DFT results

- Al<sub>4</sub>CS<sub>2</sub>O<sub>2</sub> [No. 36]: hybrid DFT (HSE06) volume 16.3 Å³ per atom
- ZnNa<sub>2</sub>GeSeS<sub>3</sub> [No. 8]: hybrid DFT (HSE06) calculated smallest direct gap 2.397 eV
- Sn<sub>2</sub>VTiO<sub>8</sub> [No. 71]: PBEsol+SOC net magnetic moment 0.08 μB per atom
- TiZrNSe [No. 160]: PET-OMat-S (machine-learned potential) formation energy -1.42 eV per atom
- RhTa<sub>2</sub> [No. 140]: DFT (r2SCAN) density 15.16 g/cm³, mean distance to the nearest neighbour 2.661 Å, lattice constant a 6.275 Å, lattice constant c 5.174 Å, mean distance from the Rh site to its 10 nearest neighbours 2.675 Å
- Mg<sub>2</sub>GeO<sub>4</sub> [No. 227], uniaxial [001] strain of -1.5%: G0W0+BSE refractive index at 589 nm with excitons 1.759 [experiment: unstrained Mg2GeO4 (spinel, Fd-3m): refractive index 1.768 (at 589 nm)]
- PtSe [No. 160]: TM formation energy -0.08 eV per atom
- HgAlTeI [P3m1]: DFT (r2SCAN) (remark: without LO-TO splitting) highest zone-center phonon frequency 421 cm⁻¹
- TaZr<sub>2</sub>SiC<sub>4</sub> [No. 156], biaxially strained by +3% in the (11-20) plane, cell otherwise fixed: DFT (r2SCAN) calculated band gap 0.00 eV
- Zn2CoNi [C2/m]: DFT (r2SCAN) mean distance from the Zn site to its 12 nearest neighbours 2.564 Å
- Al<sub>2</sub>Ti<sub>2</sub>CN [No. 44]: DFT (PBEsol) density of states within about 0.2 eV of the Fermi level 0.480 states/eV per atom, shear modulus (Hill average) 95.26 GPa, Young's modulus (Hill average) 239.0 GPa, Drude plasma energy (mean over directions) 3.649 eV, resistivity times mean free path, ρλ (mean over directions) 14.93 10⁻¹⁶ Ω m², Poisson's ratio (Hill average) 0.255
- Mg<sub>2</sub>SiO<sub>4</sub> [No. 164]: r2SCANh calculated smallest direct gap 6.513 eV [experiment: Mg2SiO4 (forsterite, Pnma): band gap 8.8 eV]
- Sr<sub>3</sub>GeN<sub>3</sub> [No. 148]: HLE17 calculated smallest direct gap 1.391 eV
- AlInSe<sub>3</sub> [No. 9]: DFT (r2SCAN) highest zone-centre vibration of the computed cell 398.2 cm⁻¹
- Ba6SnPb2Ge3 [C2]: DFT (PBEsol) formation energy -0.64 eV per atom
- ordered Hf<sub>1.5</sub>Ti<sub>0.5</sub>Rh [No. 123]: WC density of states within about 0.2 eV of the Fermi level 0.886 states/eV per atom
- MoW<sub>2</sub>TiSi<sub>8</sub> [No. 65]: DFT (r2SCAN) formation energy -0.37 eV per atom
- Sc2PbSnO6 [R-3]: evGW@r2SCAN calculated band gap 5.34 eV
- AlGa<sub>2</sub>ScN<sub>4</sub> [No. 156], biaxial ε<sub>∥</sub> = -4.5%, (0001) plane: HSE06+BSE refractive index at 589 nm with excitons 2.423
- RhVSb [No. 216]: r2SCAN+SOC calculated band gap 0.00 eV
- CaYPt2 [P4/mmm], +1.5% uniaxial strain along [001], other dimensions held: DFT-LDA lowest optical phonon at the zone centre (negative if imaginary) 75.05 cm⁻¹
- PdNi<sub>5</sub>B<sub>6</sub> [No. 8]: DFT (r2SCAN) volume 9.1 Å³ per atom
- Os<sub>2</sub>Ca<sub>2</sub>Ge<sub>2</sub>C [No. 12], under +2.4% shear between [010] and [001]: PET-OMAD-S (machine-learned potential) (remark: without LO-TO splitting) highest zone-center phonon frequency 933 cm⁻¹
- Al<sub>6</sub>TaW [No. 12]: PET-OMAD-S (machine-learned potential) (remark: without LO-TO splitting) highest zone-center phonon frequency 360 cm⁻¹
- K<sub>2</sub>RbCsI<sub>4</sub> [No. 10]: PET-OMat-S+D3(BJ) (machine-learned potential) shear modulus (Hill average) 5.42 GPa, Young's modulus (Hill average) 14.07 GPa, Poisson's ratio (Hill average) 0.297, longitudinal speed of sound in a polycrystal 2.320 km/s, transverse speed of sound in a polycrystal 1.247 km/s, elastic Debye temperature 114.2 K
- Au6LiAg [Cmmm]: r2SCAN+SOC density of states within about 0.2 eV of the Fermi level 0.266 states/eV per atom
- K3VO4 [I-42m], -1% biaxial strain in the (001) plane: LC-ωPBE calculated smallest direct gap 10.69 eV
- Zn<sub>4</sub>CdS<sub>3</sub>Te<sub>2</sub> [No. 160], biaxial ε<sub>∥</sub> = -0.75%, (11-20) plane: Stillinger-Weber (force field) volume 24.0 Å³ per atom
- Ca<sub>2</sub>PF [No. 59]: r2SCAN+D4 volume 21.0 Å³ per atom
- PtNiCu2 [Pmm2]: DFT (r2SCAN) net magnetic moment 0.21 μB per atom
- SnHfSe<sub>2</sub>Te<sub>2</sub> [No. 12], biaxially strained by +2% in the (100) plane, cell otherwise fixed: rVV10 lowest optical phonon at the zone centre (negative if imaginary) 11.80 cm⁻¹
- NbAlPbSrO<sub>6</sub> [No. 216]: SevenNet-l3i5 (machine-learned potential) (remark: doubtful: the cell and its end members may not have kept one structure) energy of mixing from Sr2AlNbO6 and Pb2AlNbO6 in the Fm-3m structure 0.620 meV/atom